Benchmark for Sr3Fe2O6 (I4/mmm)

Formation energy
- calculated, LDA: -2.505 eV/atom
- measured: -684.6 kcal/mol, or -2.699 eV/atom (formation enthalpy, 298 K)